First-principles data

[r²SCAN+SOC] MoPd2 [Immm]: density of electronic states g(E) within roughly 0.2 eV on either side of the Fermi level = 0.650 states/eV per atom, average electron speed at the Fermi level = 4.745 10⁵ m/s
[PBEsol] dimolybdenum nitride [R-3m]: density of electronic states g(E) within roughly 0.2 eV on either side of the Fermi level = 0.563 states/eV per atom, average electron speed at the Fermi level = 4.146 10⁵ m/s, intraband plasma frequency ωp (isotropic average) = 4.868 eV, intraband plasma energy for polarisation parallel to the basal plane = 5.214 eV, bare c-axis plasma frequency ωp,c = 4.089 eV, orientation-averaged ρλ product = 9.553 10⁻¹⁶ Ω m²
[v2-sregTM] Sc3Zn2Ga [P-3m1], +1.6% equibiaxial strain in (0001): density of electronic states g(E) within roughly 0.2 eV on either side of the Fermi level = 0.757 states/eV per atom
[PBEsol] Sr2Ru2NiIrAs4 [C222], -2.4% equibiaxial strain in (010): density of electronic states g(E) within roughly 0.2 eV on either side of the Fermi level = 0.502 states/eV per atom, E_strain = 10.56 meV atom⁻¹, direction-averaged in-plane stress σip (positive for tension) = -3.882 GPa
[HSE06] Ni2PdZn3 [P4/mmm]: density of electronic states g(E) within roughly 0.2 eV on either side of the Fermi level = 0.273 states/eV per atom
[HSE06] PdCu2Al [P4/mmm]: density of electronic states g(E) within roughly 0.2 eV on either side of the Fermi level = 0.286 states/eV per atom, average electron speed at the Fermi level = 9.732 10⁵ m/s
[LDA (VWN)] Sn2CuIn [P4/mmm]: density of electronic states g(E) within roughly 0.2 eV on either side of the Fermi level = 0.429 states/eV per atom
[optPBE-vdW] PtAgCuAl [P4_2/mmc]: density of electronic states g(E) within roughly 0.2 eV on either side of the Fermi level = 0.411 states/eV per atom
[WC] Zr4O [Pm-3m]: density of electronic states g(E) within roughly 0.2 eV on either side of the Fermi level = 0.758 states/eV per atom
[r²SCAN] gamma′-Pt3Al, -2.25% axial strain along [111] at fixed cross-section: density of electronic states g(E) within roughly 0.2 eV on either side of the Fermi level = 0.624 states/eV per atom, average electron speed at the Fermi level = 4.095 10⁵ m/s, E_strain = 10.18 meV atom⁻¹, σ (uniaxial, tension positive) = -10.23 GPa
[PBEsol] Au3AgZn2 [P4/mmm], with the lattice vectors of Au3AgCu2: density of electronic states g(E) within roughly 0.2 eV on either side of the Fermi level = 0.299 states/eV per atom
[MS-PBEl] FeIrRhGe [F-43m]: density of electronic states g(E) within roughly 0.2 eV on either side of the Fermi level = 0.982 states/eV per atom, average electron speed at the Fermi level = 2.097 10⁵ m/s, electron spin polarization in an energy window around EF = -68.48 %, maximum spin magnetic moment on a single atom = 3.109 Bohr magnetons
[r²SCAN+rVV10] χ-WCo3: density of electronic states g(E) within roughly 0.2 eV on either side of the Fermi level = 0.605 states/eV per atom, electron spin polarization in an energy window around EF = 18.89 %, maximum spin magnetic moment on a single atom = 0.698 Bohr magnetons
[r²SCAN+rVV10] NbMoSeTe3 [P3m1], +3% biaxial strain in the (0001) plane (remark: doubtful: two programs disagree under rVV10): density of electronic states g(E) within roughly 0.2 eV on either side of the Fermi level = 0.290 states/eV per atom
[vdW-DF] Ti3STe5 [P3m1]: density of electronic states g(E) within roughly 0.2 eV on either side of the Fermi level = 0.482 states/eV per atom
[SCAN+rVV10] NiSi2P3 [Imm2]: density of electronic states g(E) within roughly 0.2 eV on either side of the Fermi level = 0.214 states/eV per atom
[rev-vdW-DF2] CaPd3B [P4mm], [001], [110] shear strain component = +4.5%: density of electronic states g(E) within roughly 0.2 eV on either side of the Fermi level = 0.377 states/eV per atom, E_strain = 0.970 meV atom⁻¹, shear stress component = 0.448 GPa
[r²SCAN] AgAu2InSb2 [P-4m2]: density of electronic states g(E) within roughly 0.2 eV on either side of the Fermi level = 0.316 states/eV per atom, intraband plasma frequency ωp (isotropic average) = 4.441 eV, intraband plasma energy for polarisation parallel to the basal plane = 4.359 eV, bare c-axis plasma frequency ωp,c = 4.601 eV, orientation-averaged ρλ product = 19.61 10⁻¹⁶ Ω m², product of resistivity and electron mean free path in the ab plane = 19.66 10⁻¹⁶ Ω m²
[r²SCAN+rVV10] Hf2Ti2Ru [R-3m]: density of electronic states g(E) within roughly 0.2 eV on either side of the Fermi level = 0.602 states/eV per atom
[r²SCAN] cubic perovskite BaNbO3: density of electronic states g(E) within roughly 0.2 eV on either side of the Fermi level = 0.251 states/eV per atom
[LDA+SOC] Pd2Cu [P63/mmc]: density of electronic states g(E) within roughly 0.2 eV on either side of the Fermi level = 1.092 states/eV per atom
[r²SCAN] In3GaN2As2 [Cmm2]: density of electronic states g(E) within roughly 0.2 eV on either side of the Fermi level = 0.134 states/eV per atom, arithmetic mean of the Voigt and Reuss shear moduli = 38.13 GPa, E_Hill = 100.3 GPa, Poisson's ratio (Voigt–Reuss–Hill average) = 0.316, Vickers hardness (empirical model) = 5.757 GPa, longitudinal wave velocity of the polycrystalline aggregate = 4.799 km/s
[OFR2] Hf2Ti2CN [Pm]: density of electronic states g(E) within roughly 0.2 eV on either side of the Fermi level = 0.522 states/eV per atom
[PBEsol] As3GaN4 [P-4m2] (remark: doubtful): density of electronic states g(E) within roughly 0.2 eV on either side of the Fermi level = 0.356 states/eV per atom